Simulation summary

compound, space group, method, "near-Fermi-level density of states (DOS, window half-width ≈ 0.2 eV) [states/eV per atom]", Fermi velocity averaged over the Fermi surface [10⁵ m/s]
TiVSi2, Pmmm, LDA, 0.697, 3.665